DFT results

We ran r2SCAN+rVV10 on Fr2NbIBr5 (I4mm, no. 107) and found that its electrons per atom (filled shells, Nb 4d) is 3.7, its electrons per atom (filled shells, I 5p) is 5.4, its band centre from the valence band top (filled shells, I 5p) is -2.38 eV, its electrons per atom (filled shells, Br 4p) is 5.4 and its band centre from the valence band top (filled shells, Br 4p) is -3.24 eV.